Calculations on a neutral O vacancy in Ag₂Sb₂O₇ (Fd3̄m) with r²SCAN yield a net moment change per monovacancy (ΔM_vac) of 0.14 μ_B.
With r²SCAN, we obtain for a neutral Ag vacancy in AgHg2InS4 (I-42m) a net moment change per monovacancy (ΔM_vac) of 0.00 μ_B.
With PBE0, we obtain for a neutral O vacancy in TlNbO₄ (P2/c) a net moment change per monovacancy (ΔM_vac) of 0.00 μ_B.
With r²SCAN, we obtain for a neutral N vacancy in Mn₅FeCr₆N₁₂ (P4mm) a net moment change per monovacancy (ΔM_vac) of 0.41 μ_B.
Calculations on a neutral Pt vacancy in Pt2Ge (P-3) with r²SCAN yield a net moment change per monovacancy (ΔM_vac) of 0.00 μ_B.
With r²SCAN, we obtain for a neutral Zn vacancy in Hg₂CdZnS₄ (P222₁) a net moment change per monovacancy (ΔM_vac) of 0.00 μ_B.
With r²SCAN, we obtain for a neutral Zn vacancy in Zn₅Al₄S₁₁ (P1) a net moment change per monovacancy (ΔM_vac) of 0.00 μ_B.
With r²SCAN, we obtain for a neutral Se vacancy in CuAl₂Se₄ (I4̄2m) a net moment change per monovacancy (ΔM_vac) of 0.00 μ_B.
Calculations on a neutral O vacancy in Li₂Mg₃Ni₂AlO₈ (P1̄) with r2SCAN+U yield a net moment change per monovacancy (ΔM_vac) of 2 μ_B.
With r²SCAN, we obtain for a neutral N vacancy in Li32ScHf15N31 (Cm) a net moment change per monovacancy (ΔM_vac) of 1 μ_B.
With r²SCAN, we obtain for a neutral Na vacancy in Na₆WN₄ (P4₂/nmc) a net moment change per monovacancy (ΔM_vac) of 0.00 μ_B.
With r2SCAN+rVV10, we obtain for a neutral Ag vacancy in Cs₂AgNbTe₄ (Fddd) a net moment change per monovacancy (ΔM_vac) of 0.00 μ_B.
With r²SCAN, we obtain for a neutral N vacancy in Y₄Ga₂N (I4/mmm) a net moment change per monovacancy (ΔM_vac) of 0.00 μ_B.
Calculations on a neutral Cu vacancy in CsCuMoTe₄ (I4̄) with r2SCAN+rVV10 yield a net moment change per monovacancy (ΔM_vac) of 0.00 μ_B.
With r²SCAN, we obtain for a neutral S vacancy in Ra₄CuAsS₃ (P3̄m1) a net moment change per monovacancy (ΔM_vac) of 0.96 μ_B.
With r²SCAN, we obtain for a neutral Zn vacancy in BaZn₃Al₂ (Cmcm) a net moment change per monovacancy (ΔM_vac) of 0.00 μ_B.
Calculations on a neutral N vacancy in WSi₂N₄ (P6̄m2) with r²SCAN yield a net moment change per monovacancy (ΔM_vac) of 1 μ_B.
With r2SCAN+rVV10, we obtain for a neutral O vacancy in Na₅Fe₄(AsO₄)₅(SeO₄) (I4̄c2) a net moment change per monovacancy (ΔM_vac) of 0.00 μ_B.
With r²SCAN, we obtain for a neutral Zn vacancy in Mg₉Zn₃GeSe₁₃ (R3) a net moment change per monovacancy (ΔM_vac) of 0.00 μ_B.
With GGA-PBEsol, we obtain for a neutral Ga vacancy in Zr₇AgGa₂ (P4/mmm) a net moment change per monovacancy (ΔM_vac) of 0.00 μ_B.
Calculations on a neutral Ge vacancy in Bi₂Ge₃Se₆ (R3m) with r2SCAN+rVV10 yield a net moment change per monovacancy (ΔM_vac) of 0.00 μ_B.
With r²SCAN, we obtain for a neutral O vacancy in Sr₁₄Ni₇O₂₇ (P321) a net moment change per monovacancy (ΔM_vac) of 2 μ_B.
With r²SCAN, we obtain for a neutral Ni vacancy in Hf₃NiPdPtAlSnSb (Cm) a net moment change per monovacancy (ΔM_vac) of 0.00 μ_B.
With GGA-PBEsol, we obtain for a neutral Pt vacancy in TaPt₅Zn (P4/mmm) a net moment change per monovacancy (ΔM_vac) of 0.00 μ_B.
With r²SCAN, we obtain for a neutral O vacancy in Tl3HgRu4O14 (R-3m) a net moment change per monovacancy (ΔM_vac) of -0.80 μ_B.
Calculations on a neutral Cd vacancy in TlCuMgCdS₄ (I4̄) with r2SCAN+rVV10 yield a net moment change per monovacancy (ΔM_vac) of 0.00 μ_B.
With r²SCAN, we obtain for a neutral Hf vacancy in ZnHfN₂ (P3m1) a net moment change per monovacancy (ΔM_vac) of 0.00 μ_B.
Calculations on a neutral O vacancy in LiBa₂IrO₆ (Fm3̄m) with r²SCAN yield a net moment change per monovacancy (ΔM_vac) of 0.43 μ_B.
Calculations on a neutral S vacancy in Bi₄Hf₃S₁₂ (C2/m) with HSE06+D3 yield a net moment change per monovacancy (ΔM_vac) of 0.00 μ_B.
With r²SCAN, we obtain for a neutral O vacancy in Ba₆La₃Cu₆Ta₃O₂₅ (Pmmm) a net moment change per monovacancy (ΔM_vac) of 0.00 μ_B.
With r2SCAN+U, we obtain for a neutral vanadium vacancy in HfV₄O₆ (Pnma) a net moment change per monovacancy (ΔM_vac) of 1.03 μ_B.
Calculations on a neutral Zn vacancy in Ir2Zn2B (Immm) with r²SCAN yield a net moment change per monovacancy (ΔM_vac) of 0.00 μ_B.